(211) skutterudite RhAs3 surface, terminated by a half layer of Rh over As
functional: r2SCAN
scalar surface stress ½ Tr f (positive if tensile): 0.3 N/m

Th7Ir3 in P63mc, (10-10) surface, ending in Th over 2 Th
functional: r2SCAN
scalar surface stress ½ Tr f (positive if tensile): 1.2 N/m

Sr2As in I4/mmm, (001) surface, ending in Sr over As
functional: r2SCAN+rVV10
scalar surface stress ½ Tr f (positive if tensile): 1.1 N/m

(10-10) α-HgS surface, terminated by a half layer of S over Hg
functional: r2SCAN+rVV10
scalar surface stress ½ Tr f (positive if tensile): 0.1 N/m

(10-11) Sn6 V6 Y1 surface in P6/mmm, terminated by 2 Sn over 3 V
functional: r2SCAN
scalar surface stress ½ Tr f (positive if tensile): 1.4 N/m

(10-1) B1 Cu1 S2 surface in P21, terminated by Cu over S
functional: r2SCAN
scalar surface stress ½ Tr f (positive if tensile): -0.7 N/m

(0001) Ga6 N1 Zr10 surface in P-31m, terminated by a half layer of Zr over 3 Ga
functional: r2SCAN
scalar surface stress ½ Tr f (positive if tensile): 1.0 N/m

(100) Ag4 Sb4 Sr3 surface in Immm, terminated by Ag4 Sb4 Sr3 over Ag4 Sb4 Sr3
functional: r2SCAN+rVV10
scalar surface stress ½ Tr f (positive if tensile): 0.8 N/m

(10-11) Pu1 S1 surface in R-3m, terminated by a half layer of S over Pu
functional: r2SCAN
scalar surface stress ½ Tr f (positive if tensile): 0.1 N/m

PrCd in Pm-3m, (111) surface, ending in half a plane of Cd over Pr
functional: r2SCAN
scalar surface stress ½ Tr f (positive if tensile): 0.9 N/m

BaMn(PO4)F2 in P21/c, (010) surface, ending in O over Ba
functional: r2SCAN+U
scalar surface stress ½ Tr f (positive if tensile): 0.1 N/m

(101) C1 Ce1 Cr2 Si2 surface in P4/mmm, terminated by a half layer of CrC over Si
functional: r2SCAN
scalar surface stress ½ Tr f (positive if tensile): 0.0 N/m